[RPBE-D3//r²SCAN+rVV10] PH3 on F- and NH-terminated β-Si3N4(0001) (6.0 and 6.0 per nm², respectively), coverage 0.67 per nm², intact (remark: not checked against measurements): ΔE_ads (negative means binding) = -0.27 eV
[HSE06-D3//r²SCAN+rVV10] Sn(NMe2)4 adsorbed on dried amorphous SiO2, with strained, exposed Si and 1.4 free OH per nm², coverage 0.69 per nm², intact (remark: the same calculation in r2SCAN+rVV10 missed its lab check; one small patch, and a learned potential made the glass; the surface is metastable, as it has a lower form): ΔE_ads (negative means binding) = -3.34 eV
[RPBE-D3//r²SCAN+rVV10] NF3 adsorbed on Si(100)-(2×1), with one Cl on each dimer atom, coverage 0.85 per nm², intact (remark: not checked against measurements; at best metastable, as a reacted form is lower in r2SCAN+rVV10): ΔE_ads (negative means binding) = -0.07 eV
[RPA@PBEsol//r²SCAN+rVV10] enol tautomer of acetylacetone adsorbed on bare Ru(0001), coverage 0.99 per nm², intact (remark: this method missed its lab check): ΔE_ads (negative means binding) = -1.43 eV
[RPBE-D3//r²SCAN+rVV10] BuPO3H2 adsorbed on hydroxylated α-Al2O3(0001), with 15.3 bridging OH per nm², coverage 0.73 per nm², intact (remark: not checked against measurements): ΔE_ads (negative means binding) = -1.43 eV
[ωB97M-V//r²SCAN+rVV10] acetic acid adsorbed on fluorinated monoclinic HfO2(-111), with 18.3 F per nm², coverage 0.76 per nm², intact (remark: not checked against measurements; the surface is metastable, as it has a lower form; a bond of the surface opens): ΔE_ads (negative means binding) = -1.51 eV
[RPBE//rev-vdW-DF2] WOI3* on Si-terminated t-WSi2(112) (remark: the same calculation in rev-vdW-DF2 missed its lab check; the surface itself rearranges; some starts fell apart, so it may be short-lived): binding energy to the surface (negative if bound) = -1.83 eV, formation energy (reference phases: W(s), HI(g), H2O(g), H2(g)) = -2.45 eV